DFT results

DFT-LDA predicts that the (11-20) surface of Ba4Rh2AuZn (P-6m2) (11.3 Å film) has a calculated band-gap energy of 0.0 eV.
HSE06 hybrid DFT predicts that neutral germanium on the palladium site (next to 4 Ge, 4 Ni, 4 Pd and 1 Si) in Ge1 Ni2 Pd2 Si1 (P4mm) (24-atom cell, from the pure elements) (remark: doubtful: it includes the strain energy of another functional's geometry) has an energy of formation of 3.4 eV.
HSE06 hybrid DFT gives K3 Na3 Pt3 Sb1 Te5 (Cm) (close pair) (remark: doubtful: the reference from which the result counts may be unsound) a pair interaction energy E_int (negative values indicate attraction) of -0.258 eV.
DFT (PBEsol) gives Cd3 Se3 Te1 Zn1 (Cm) a bulk modulus B_0 of 52 GPa.